First-principles data

Crystal & Space group & System & Theory & Remark & Solute-vacancy binding energy (positive if they attract) [eV] \\
\hline
ZrC & Fm-3m & K migration by the vacancy mechanism, on Zr's site, paired with a vacancy of Zr & PBEsol on r2SCAN geometries & not checked against measurements & 4.67 \\